Computed values

Within r2SCAN, the FeCoNi2 (11-20) surface [P-3m1] (4.9 Å film) is found to have a nearest-neighbor distance averaged over all atoms of 2.379 Å, a vertical distance between the film's topmost and bottommost nuclei of 3.808 Å and a closest atom–atom distance of 2.360 Å.
Within HSE06, the (110) surface of In2PAs [Pmn21] (8.2 Å film) is found to have a nearest-neighbor distance averaged over all atoms of 2.572 Å, a vertical distance between the film's topmost and bottommost nuclei of 6.927 Å and a closest atom–atom distance of 2.448 Å.
the TiNb2Mo6 (001) surface [P-1] (15.1 Å film) was studied in r2SCAN, where its nearest-neighbor distance averaged over all atoms equals 2.658 Å, its vertical distance between the film's topmost and bottommost nuclei equals 14.05 Å and its closest atom–atom distance equals 2.592 Å.
the Sc4NiCu3 (110) surface [P4/mmm] (9.0 Å film) was studied in r2SCAN, where its nearest-neighbor distance averaged over all atoms equals 2.618 Å, its vertical distance between the film's topmost and bottommost nuclei equals 7.053 Å and its closest atom–atom distance equals 2.520 Å.
Within HSE06, the (100) surface of KNa2VO4 [I-42m] (14.3 Å film) is found to have a nearest-neighbor distance averaged over all atoms of 1.972 Å, a vertical distance between the film's topmost and bottommost nuclei of 13.23 Å and a closest atom–atom distance of 1.678 Å.
the SrAg2Te2 (10-11) surface [P-3m1] (3.5 Å film) was studied in HSE06, where its nearest-neighbor distance averaged over all atoms equals 2.857 Å, its vertical distance between the film's topmost and bottommost nuclei equals 0.680 Å and its closest atom–atom distance equals 2.760 Å.
Within r2SCAN, the MgScNi (10-10) surface [P-62m] (18.2 Å film) is found to have a nearest-neighbor distance averaged over all atoms of 2.626 Å, a vertical distance between the film's topmost and bottommost nuclei of 16.66 Å and a closest atom–atom distance of 2.522 Å.
the MoMn2B4 (100) surface [Immm] (7.5 Å film) was studied in PBEsol, where its nearest-neighbor distance averaged over all atoms equals 1.934 Å, its vertical distance between the film's topmost and bottommost nuclei equals 6.028 Å and its closest atom–atom distance equals 1.706 Å.